Simulation summary

| formula | space group | case | functional | remark | result |
|---|---|---|---|---|---|
| ordered Sn1.5Ge0.5C | P63mc, No. 186 | +3% biaxial strain in the (11-20) plane, other dimensions held | DFT (PBEsol) | - | mean distance to the nearest neighbour 2.297 Å; shortest distance from Ge to its first shell of neighbours 2.562 Å; longest distance from Ge to its first shell of neighbours 2.748 Å |
| HgS2Sn | P-6m2, No. 187 | - | DFT (PBE) | doubtful: it includes the strain energy of another functional's geometry | formation energy -0.11 eV/atom |
| perovskite LaLuO3 | - | - | DFT (PBEsol) | - | mean electron effective mass 1.89 m_e |
| CaMn2Sb2 | P-3m1, No. 164 | - | DFT (r2SCAN) | - | net magnetic moment 0.00 μB/atom |